DFT results

Compound & Space group & System & Functional & Density of states N(E) averaged over approximately E$_{F}$ ± 0.4 eV [states/eV per atom] \\
\hline
CaMg$_{2}$Au$_{2}$ & I4/mmm, no. 139 & Sr$_\text{Ca}$, 1 of 5 replaced & v2-sregTM & 0.445 \\
V$_{12}$AuGa$_{3}$ & Pmmm, no. 47 & neutral Va$_\text{Ga}$ (site 2 of 2), 32-atom supercell & r2SCAN+SOC & 1.207 \\